First-principles data

With r2SCAN meta-GGA, we obtain for the (001) YTa2O5N surface (Pc, no. 7) a surface energy of 1.63 J/m2.
Calculations on the (100) Cs2MgGeTe4 surface (C2, no. 5) with r2SCAN+rVV10 yield a surface energy of 0.26 J/m2.
With r2SCAN meta-GGA, we obtain for the (10-10) facet of MnSe (manganese monoselenide) (P6_3/mmc, no. 194) a surface energy of 0.51 J/m2.
With DFT (PBEsol), we obtain for the (01-12) Li2In3Ge3 surface (P-3m1, no. 164) a surface energy of 0.61 J/m2.